## hydroxylated (101) face of α-cristobalite SiO2 with 4.9 OH nm⁻² present as single silanols, band of the O-H stretch of weakly hydrogen-bonded OH bonded to Si (2 modes per cell) at the reacting site after the step O-HfCl3* + O → O-HfOCl2* + Cl (earlier: HfCl4 binds at O-H and loses Cl as HCl), 1.6 nm² cell
GGA-PBEsol results
remark: such values missed their lab check in r2SCAN+rVV10; the product may have lower forms
harmonic vibrational frequency (intensity-weighted average): 3614 cm⁻¹